Crystal & Case & Theory & Remark & Result \\
\hline
OH-terminated α-cristobalite SiO$_{2}$(101) with 4.9 single Si-OH groups per nm² & band of the O-H stretch of weakly hydrogen-bonded OH bonded to Si (the lower in wavenumber of 2 such; one mode per cell) at the reacting site before the step Al-O-H* + HfCl4 → Al-O-HfCl3* + HCl (earlier: AlMe3 monomer binds at O-H and loses Me as CH4, then H2O replaces the grafted group's Me with OH, releasing CH4 (twice)), 1.6 nm² cell & r2SCAN+rVV10 & - & mean length of the bonds involved in the stretch 0.968 angstrom; Cartesian interatomic force constant along the bond 47.3 eV/Å²; HB length (H...O) 2.36 angstrom \\
Si(001)-(2×1) surface terminated with hydrogen except at the reaction site & band of the antisymmetric Ge-H stretch of GeH3 bonded to Ge (2 modes per cell) at the reacting site after the step Ge2H6(g) → Ge2H5* + H* (at the two atoms of one dimer (bare Si and bare Ge)), 2.4 nm² cell & DFT (PBEsol) & the product may have lower forms & mean length of the bonds involved in the stretch 1.536 angstrom \\
β-Si$_{3}$N$_{4}$(0001) with NH$_{2}$ and NH coverages of 6.0 and 6.0 nm⁻² & band of the symmetric N-H stretch of weakly hydrogen-bonded NH2 bonded to Hf and Si (one mode per cell) at the reacting site before the step N-H* + N-HfCl3* → (N)2HfCl2* + HCl (earlier: HfCl4 binds at N-H and loses Cl as HCl), 1.5 nm² cell & DFT (PBEsol) & - & mean length of the bonds involved in the stretch 1.027 angstrom \\